Calculations on an O atom (bonded to Mo, and to 2 Cu of the surface) of intact adsorbed MoO2Cl2 on bare (100)-oriented copper surface (surface coverage 0.99 nm⁻²) with RPBE ΔSCF on r2SCAN+rVV10 geometries (remark: not checked against measurements; at best metastable, as a reacted form is lower) yield a ΔBE(O 1s) vs. O bonded to Mo in MoO2Cl2(g) (adsorbate-free surface work function Φ added) of -3.33 eV.
With RPBE//rev-vdW-DF2, we obtain for MoF5(ads) → MoF4(ads) + F(ads) on Mo(110) at an Al precoverage of 14.3 nm⁻² (simulation cell of 1.12 nm² in the surface plane) (remark: an adsorbed state may be short-lived; it may split as it lands; the top lies below the separated reactants or products) an activation barrier relative to the adsorbed reactant of -0.02 eV.
With r2SCAN+rVV10, we obtain for Ti diffusion along the coincidence interface of Ru(0001) with two sheets of graphene (near-coincidence match of 13:16 surface cells, in-plane rotation 13.9°, misfit accommodated by straining graphene -1% and -1%) (remark: the same calculation in r2SCAN missed its lab check; an idealized interface) a total activation energy for diffusion along [2-1-10] of 3.25 eV, a total activation energy for diffusion along [01-10] of 3.25 eV, a minimum activation energy over directions, referenced to bulk diffusion of -2.03 eV and an activation energy in the easiest direction minus the bulk value, plus the segregation energy of -2.96 eV.
Calculations on interstitial hydrogen close to the interface of o-Hf0.5Zr0.5O2(100) with amorphous Al2O3 (3.5 Å deep in the amorphous Al2O3 measured from interface #1, number of bonds: 1 to O for charge +1 e, 2 to Al for charge -1 e) with DFT-r2SCAN (remark: one site in one model; one charge is only metastable; its depth differs with its charge; the same calculation in HSE06 missed its lab check) yield an ε(+1/0) above the valence band of orthorhombic-phase Hf0.5Zr0.5O2 of 4.79 eV.